First-principles data

amorphous SiO2 with a methylated surface, used as a model of SiOCH, having 2.8 Si-CH3 and 1.4 OH per square nanometer, reaction benzotriazole → C6H4N3* + H* (by N-H scission, opening one of the surface's Si-O bonds), 1.45 nm² cell, gas at 10 Pa; transition-state theory on HSE06-D3(BJ)//r2SCAN+rVV10 (remark: r2SCAN+rVV10 missed its lab check on sticking probabilities; one patch of a glass that a learned potential made; the product can fall back, so it assumes a further step that takes 1 s; the slab may have a lower form; with estimated vibrations); log10 of the net turnover frequency in s⁻¹ at 150 °C, neglecting competing reactions -24.1; log10 of the net turnover frequency in s⁻¹ at 250 °C, neglecting competing reactions -22.4; log10 of the net turnover frequency in s⁻¹ at 350 °C, neglecting competing reactions -21.2; log10 of the net turnover frequency in s⁻¹ at 450 °C, neglecting competing reactions -20.4
clean TiN(100) surface, reaction MoO2Cl2 → MoO2Cl* + Cl* at a full inhibitor layer of HCOOH (bound by HCOOH → CHO2* + ½ H2; 5.6 per nm²), less one molecule per cell,, 1.78 nm² cell, gas at 10 Pa; transition-state theory on rev-vdW-DF2//r2SCAN+rVV10 (remark: not checked against measurements; from a constrained structure, not a true saddle; the product can fall back, so it assumes a further step that takes 1 s; with estimated vibrations); log10 of the net turnover frequency in s⁻¹ at 250 °C, neglecting competing reactions 1.0; log10 of the net turnover frequency in s⁻¹ at 400 °C, neglecting competing reactions -2.3; log10 of the net turnover frequency in s⁻¹ at 550 °C, neglecting competing reactions -4.4
a-Si3N4 with 4.3 NH2/nm² and 4.3 NH/nm², reaction [C4H7O2]* + Hf(NMe2)4 → NMe2* + [C4H7O2]Hf(NMe2)3 (Hf(NMe2)4 = tetrakis(dimethylamido)hafnium) at a full inhibitor layer of butanoic acid (bound by nPrCOOH + NH2* → C4H7O2* + NH3; 4.3 per nm²), less one molecule per cell,, 1.16 nm² cell, gas at 10 Pa; transition-state theory on r2SCAN+rVV10 (remark: not checked against measurements; a higher saddle may lie on the way; its edge-sharing tetrahedra may be unusually reactive; one patch of a glass that a learned potential made; the slab has a lower form; with estimated vibrations); log10 of the net turnover frequency in s⁻¹ at 150 °C, neglecting competing reactions -33.2; log10 of the net turnover frequency in s⁻¹ at 250 °C, neglecting competing reactions -28.2; log10 of the net turnover frequency in s⁻¹ at 350 °C, neglecting competing reactions -24.7
bare Co(0001), reaction [C5H14NSi]* + MoO2Cl2 → Cl* + [C5H14NSi]MoO2Cl* at a full inhibitor layer of (dimethylamino)trimethylsilane (bound by SiMe3(NMe2) → SiC5H14N* + ½ H2; 2.0 per nm²), less one molecule per cell,, 1.47 nm² cell, gas at 10 Pa; transition-state theory on rev-vdW-DF2//r2SCAN+rVV10 (remark: not checked against measurements; other bonds change too; the product can fall back, so it assumes a further step that takes 1 s; with estimated vibrations); log10 of the net turnover frequency in s⁻¹ at 250 °C, neglecting competing reactions 0.5; log10 of the net turnover frequency in s⁻¹ at 400 °C, neglecting competing reactions 0.4; log10 of the net turnover frequency in s⁻¹ at 550 °C, neglecting competing reactions 0.3
clean Ru(0001) surface, reaction [C4H9S]* + Ta(NMe2)5 → NMe2* + [C4H9S]Ta(NMe2)4 (Ta(NMe2)5 = pentakis(dimethylamido)tantalum) at a full inhibitor layer of butanethiol (bound by BuSH → C4H9S* + ½ H2; 5.7 per nm²), less one molecule per cell,, 1.57 nm² cell, gas at 10 Pa; transition-state theory on rev-vdW-DF2//r2SCAN+rVV10 (remark: not checked against measurements; a structure isn't fully relaxed; an inhibitor lifts off the surface, over an unknown barrier; from a constrained structure, not a true saddle; the final products' energy is unknown; with estimated vibrations); log10 of the net turnover frequency in s⁻¹ at 150 °C, neglecting competing reactions -77.0; log10 of the net turnover frequency in s⁻¹ at 250 °C, neglecting competing reactions -63.6; log10 of the net turnover frequency in s⁻¹ at 350 °C, neglecting competing reactions -54.4
amorphous Al2O3 surface with an OH density of 7.2 nm⁻², reaction O-H* + Mo(NtBu)2(NMe2)2 → O-Mo(NtBu)2(NMe2)* + HNMe2 (Mo(NtBu)2(NMe2)2 = bis(tert-butylimido)bis(dimethylamido)molybdenum) at a full inhibitor layer of acetylacetone (enol) (bound by Hacac + OH* → C5H7O2* + H2O; 3.6 per nm²), less one molecule per cell,, 1.11 nm² cell, gas at 10 Pa; transition-state theory on optB88-vdW//r2SCAN+rVV10 (remark: not checked against measurements; a lower path may exist; crowded by its periodic images; one patch of a glass that a learned potential made; the slab has a lower form; with estimated vibrations); log10 of the net turnover frequency in s⁻¹ at 150 °C, neglecting competing reactions -15.1; log10 of the net turnover frequency in s⁻¹ at 250 °C, neglecting competing reactions -13.1; log10 of the net turnover frequency in s⁻¹ at 350 °C, neglecting competing reactions -12.2
amorphous HfO2 surface with an OH density of 6.7 nm⁻², reaction [C4H4N]* + HfCl4 → Cl* + [C4H4N]HfCl3 at a full inhibitor layer of pyrrole (bound by pyrrole + OH* → C4H4N* + H2O; 3.3 per nm²), less one molecule per cell,, 1.19 nm² cell, gas at 10 Pa; transition-state theory on rev-vdW-DF2//r2SCAN+rVV10 (remark: not checked against measurements; from a constrained structure, not a true saddle; in the adsorbed product the ligand only bridges to the surface; one patch of a glass that a learned potential made; the products lie above the transition state; the separated products may be too high; with estimated vibrations); log10 of the net turnover frequency in s⁻¹ at 150 °C, neglecting competing reactions -2.4; log10 of the net turnover frequency in s⁻¹ at 250 °C, neglecting competing reactions 1.2; log10 of the net turnover frequency in s⁻¹ at 350 °C, neglecting competing reactions 3.1
clean W(110) surface, reaction Ru(tmm)(CO)3 → C7H5O3Ru* + H* (by C-H scission; Ru(tmm)(CO)3 = tricarbonyl(trimethylenemethane)ruthenium) at a full inhibitor layer of acetylacetone (enol) (bound by Hacac → C5H7O2* + ½ H2; 2.7 per nm²), 1.48 nm² cell, gas at 10 Pa; transition-state theory on r2SCAN+rVV10 (remark: not checked against measurements; assumes that the H is carried off; from a constrained structure, not a true saddle; the top may be a constrained point on the way into the layer; with estimated vibrations); log10 of the net turnover frequency in s⁻¹ at 150 °C, neglecting competing reactions -28.0; log10 of the net turnover frequency in s⁻¹ at 250 °C, neglecting competing reactions -23.4; log10 of the net turnover frequency in s⁻¹ at 350 °C, neglecting competing reactions -20.2
bare Mo(110), reaction [C4H9O3P]H* + MoO2Cl2 → [C4H9O3P]MoOCl2(OH)* at a full inhibitor layer of butylphosphonic acid (bound by BuPO3H2 → PC4H10O3* + ½ H2; 5.9 per nm²), 1.54 nm² cell, gas at 10 Pa; transition-state theory on r2SCAN+rVV10 (remark: not checked against measurements; a higher saddle may lie on the way; the adsorbed precursor is ionized, so this holds only at about one per cell; with estimated vibrations); log10 of the net turnover frequency in s⁻¹ at 250 °C, neglecting competing reactions -19.6; log10 of the net turnover frequency in s⁻¹ at 400 °C, neglecting competing reactions -15.5; log10 of the net turnover frequency in s⁻¹ at 550 °C, neglecting competing reactions -12.8
clean Cu(111) surface, reaction [C4H10O3P]* + Ru(dmbd)(CO)3 → [C4H10O3P]Ru(dmbd)(CO)2* + CO (Ru(dmbd)(CO)3 = tricarbonyl(2,3-dimethylbutadiene)ruthenium) at a full inhibitor layer of butylphosphonic acid (bound by BuPO3H2 → PC4H10O3* + ½ H2; 5.4 per nm²), 1.48 nm² cell, gas at 10 Pa; transition-state theory on optB88-vdW//r2SCAN+rVV10 (remark: not checked against measurements; from a constrained structure, not a true saddle; the final products' energy is unknown; with estimated vibrations); log10 of the net turnover frequency in s⁻¹ at 150 °C, neglecting competing reactions -64.7; log10 of the net turnover frequency in s⁻¹ at 250 °C, neglecting competing reactions -53.0; log10 of the net turnover frequency in s⁻¹ at 350 °C, neglecting competing reactions -45.0